First-principles data

Ta2BeSi (P21/m) was studied in r2SCAN, where its compression modulus equals 215 GPa.

Y2Ni2Cu (Immm) was studied in PBEsol, where its total magnetic moment per atom equals 0.00 μ_B/atom.

CuAu-type NiPt was studied in r2SCAN, where its elongation of the equilibrium crystal shape equals 1, its equilibrium morphology flatness equals 1.03, its Wulff-averaged surface energy equals 1.86 J m⁻², its ΔE_f (5 nm particle) equals 0.069 eV per atom and its particle sphericity from the Wulff construction equals 0.91.

Within r2SCAN, a (01-18) slab of Hf4PdC3 (R-3m) is found to have an electron work function of 3.74 eV.

Within r2SCAN+U+rVV10, a (001) slab of LaNi2SbO6 (P-1) is found to have a surface energy γ of 1.33 J m⁻².

A (001) slab of BaTi2As2O (P4/mmm) (differently terminated) was studied in LDA, where its surface energy γ equals 1.12 J m⁻².

Within r2SCAN, ScZr3N4 (Pm-3m) is found to have a D_calc of 6.55 g cm⁻³, a signed distance to the hull of all other phases (positive above) of 5 meV atom⁻¹, an E_coh of 7.06 eV per atom and a D(E_F) of 0.28 per eV per atom.

A (51-1) slab of Ca5MnO6 (C2/m) was studied in r2SCAN, where its surface energy γ equals 0.75 J m⁻².

Within rev-vdW-DF2, (SF6)7(TeF6) (Im-3m) is found to have a calculated band gap E_g of 4.64 eV.

Within r2SCAN, a (110) slab of Cu3NbO4 (I-42m) (differently terminated) (remark: perhaps lowered by a distortion) is found to have a surface energy γ of 0.52 J m⁻².

Li6TlSn (R-3m) was studied in r2SCAN+rVV10, where its V/N equals 17.8 A^3/atom.

AlTi2V2N3 (P63/mmc) was studied in r2SCAN+rVV10, where its calculated band gap E_g equals 0.00 eV.

Sr8ZrTi7O24 (I4mm) was studied in r2SCAN, where its calculated band gap E_g equals 2.33 eV.

Within r2SCAN, against HSE06's band edges, the Mn_i defect in BaSn3O4 (P-62c) is found to have a donor ionisation energy (E_C − E_D) of 0.80 eV, an acceptor CTL w.r.t. VBM of 2.35 eV and a deepest defect level measured from the nearest band edge of 0.94 eV.

YMgSn (P-62m) was studied in r2SCAN, where its ΔE_f equals -0.61 eV per atom.

A (021) slab of Hf2ZrO (Cc) was studied in RPBE, where its H adsorption energy (RPBE) equals -1.136 eV.

Within r2SCAN, Zn3Al2S6 (R3) is found to have a compression modulus of 54 GPa.

Within r2SCAN+rVV10, Si2Te3 (silicon telluride) (P-31m) is found to have a modulus of rigidity of 15 GPa and a Young's modulus E of 39 GPa.

A (001) slab of Y3Pt2Ga9 (Immm) was studied in r2SCAN, where its surface energy γ equals 1.35 J m⁻².

Heusler Co2NbAl (Fm-3m) was studied in the study of a magnetic slab (r2SCAN), where its calculated surface band gap in the insulating spin channel equals 0.00 eV.

Within r2SCAN+rVV10, the (101) surface of C4P2F12 (P-1) is found to have a surface energy γ of 0.11 J m⁻².

Cu3PO4 (copper(I) phosphate) (C2/m) (spin-paired calculation) was studied in r2SCANh, where its V/N equals 11.2 A^3/atom.

Within the study of adsorption in HSE06+D4 (starting from r2SCAN's structures), a (010) slab of NaNd(SO4)2 (P-1) is found to have a ΔE_ads(H2O) at the HSE06-D4 level of -1.05 eV, a ΔE_ads(NH3) at the HSE06-D4 level of -1.17 eV and a H2O adsorption energy minus NH3 adsorption energy using HSE06 with Grimme's D4 dispersion correction of 0.11 eV.

Mn3Pd (P-4m2) was studied in r2SCAN, where its modulus of rigidity equals 47 GPa and its Young's modulus E equals 124 GPa.

Within HSE06, cubic PbTiO3 (Pm-3m) is found to have a calculated minimum vertical gap between the valence and conduction bands of 2.73 eV.

La3RhIr (C2/m) was studied in r2SCAN, where its compression modulus equals 56 GPa.

Within r2SCAN+rVV10, the Se_i defect in Sc3SbTe2 (Immm) is found to have an E_b of one added Se atom of -0.98 eV, a relaxation volume Ω_rel of an interstitial selenium atom of 43.4 Å^3 and a M_tot(host cell + one Se atom) − M_tot(host cell) of 0.00 Bohr magnetons.

Within r2SCAN, Li2ZnSiS4 (Pna21) is found to have a compression modulus of 48 GPa.

Within the study of adsorption in BEEF-vdW (on RPBE's structures), a (001) slab of HfNiBi (Pmma) is found to have a σ_BEEF-vdW(ΔE_ads(H)) of 0.10 eV, a σ_BEEF-vdW(ΔE_ads(Cl)) of 0.29 eV and a BEEF-vdW error estimate for the adsorption energy of hydrogen relative to that of chlorine of 0.23 eV.

Within r2SCAN, a (001) slab of B19 WIr (Pmma) is found to have a r2SCAN molecular adsorption energy of N2 of -0.41 eV.

The neutral V_Zn defect in Cs2Zn3S4 (Ibam) (zinc chemical potential at its upper limit) was studied in r2SCAN, where its energy of formation equals 3.54 eV.

RbNdO2 (R-3m) was studied in HSE06 (remark: 4f levels left out), where its calculated band gap E_g equals 4.84 eV.